Calculated properties

Crystal & Case & Theory & Bader charge of the reacting Si atom at the transition state [e] & Bader charge of the reacting Cl atom at the transition state [e] & Bader charge of the reacting H atom at the transition state [e] \\
\hline
α-cristobalite SiO2(101) with 4.9 single silanols per nm² & reaction O-Si(nPr)Cl2* + H → O-Si(nPr)Cl* + HCl (ligand's removal by a hydrogen atom; following O-H* + Si(nPr)Cl3 → O-Si(nPr)Cl2* + HCl; the grafted Si is bonded to one O of the surface), 1.63 nm² cell & r²SCAN+rVV10 & 2.63 & -0.48 & 0.14 \\